Calculated properties

the Nb(CH3O)4(HCHO) + H2O abstraction channel of the gas-phase Nb(CH3O)5 + OH reaction was studied in ωB97X-D3(BJ), where its q_Hirshfeld(Nb) in product 1 equals 1.00 e, its length of the newly formed O–H bond in the second product equals 0.96 Å, its O–H Mayer bond order in the second product (new bond) equals 1.00 and its Hirshfeld charge on O in the second product equals -0.33 e.